First-principles data

We ran r2SCAN+rVV10 on Ni(001) on HfO2(−111) (baddeleyite structure) (remark: this method failed a lab check: a work of adhesion's change between two substrates) and found that its work of separation W_sep is 1.67 J/m2, its work of adhesion (capped at twice the metal surface energy) is 1.67 J/m2 and its contact angle is 115 °.
When a Ba3Al electrode on hafnium oxide is calculated with r2SCAN with HSE06 band edges (remark: a learned potential made the glass; doubtful), the Schottky barrier height for holes is 4.67 eV.
We ran r2SCAN+rVV10 on cubic platinum diphosphide (100) on cubic germanium(100) and found that its work of separation W_sep is 1.85 J/m2, its closest atomic contact across the interface is 2.51 Å and its interface dipole (ID) is 0.983 eV.
When orthorhombic calcium metaborate (101) on orthorhombic BaAu2P4(001) is calculated with r2SCAN+rVV10, the closest atomic contact across the interface is 1.76 Å.
When Cmcm ScGe(010) on Pm-3m NbIr3(100) is calculated with r2SCAN+rVV10, the work of separation W_sep is 4.75 J/m2, the closest atomic contact across the interface is 2.57 Å and the junction contact potential is -2.04 eV.
When cubic tantalum(110) on tetragonal silver tetrafluoroaurate (100) is calculated with r2SCAN+rVV10, the closest atomic contact across the interface is 2.03 Å and the interface dipole (ID) is -1.63 eV.
We ran r2SCAN+rVV10 with HSE06 band edges on tetragonal cadmium germanium arsenide (110) deposited on monoclinic lanthanum vanadate (010) and found that its valence-band edge of CdGeAs2 above that of LaVO4 is 4.03 eV and its conduction-band edge of CdGeAs2 above that of LaVO4 is -0.639 eV.
We ran r2SCAN+rVV10 on cubic ZrIr3(100) on hexagonal indium nitride (10-10) and found that its closest atomic contact across the interface is 2.08 Å and its interface dipole (ID) is 0.217 eV.
We ran r2SCAN+rVV10 on cubic cesium hydride (110) on monoclinic gallium oxide (100) and found that its work of separation W_sep is 0.755 J/m2, its closest atomic contact across the interface is 1.64 Å and its interface dipole (ID) is -2.04 eV.
When Sc5HfC4 (space group C2/m) is calculated with DFT-r2SCAN, the mean atomic volume is 16 A^3/atom.
We ran r2SCAN+rVV10 on tetragonal zirconium silicon selenide (001) on hexagonal zirconium(0001), coincidence cell 3 and found that its work of separation W_sep is 2.26 J/m2, its closest atomic contact across the interface is 2.54 Å and its junction contact potential is 0.566 eV.
When the interface of Al0.125Ga0.875As with In0.1875Ga0.8125As0.0625P0.9375, pseudomorphic on GaAs(001) is calculated with HSE06 with spin–orbit coupling, the conduction-band edge of In0.1875Ga0.8125As0.0625P0.9375 above that of Al0.125Ga0.875As is 0.152 eV, the valence-band edge of Al0.125Ga0.875As above that of In0.1875Ga0.8125As0.0625P0.9375 is 0.250 eV, the calculated band gap of Al0.125Ga0.875As is 1.44 eV and the calculated band gap of In0.1875Ga0.8125As0.0625P0.9375 is 1.84 eV.
We ran r2SCAN+rVV10 with HSE06 band edges on P63/mmc InSe(0001) on I4/mmm SnF4(001) and found that its valence-band edge of InSe above that of SnF4 is 5.61 eV and its conduction-band edge of InSe above that of SnF4 is 1.18 eV.
When cubic platinum(111) on cubic Nb3Au(111) is calculated with r2SCAN+rVV10, the work of separation W_sep is 5.26 J/m2, the closest atomic contact across the interface is 2.54 Å and the junction contact potential is 1.87 eV.
When tetragonal Sc5In2Si (space group I4/mcm) is calculated with DFT-r2SCAN, the mean atomic volume is 22 A^3/atom.
We ran r2SCAN+rVV10 on I-42d MgGeAs2(001) on P4/nmm BiOF(001) and found that its work of separation W_sep is 0.717 J/m2, its closest atomic contact across the interface is 1.93 Å and its interface dipole (ID) is 0.771 eV.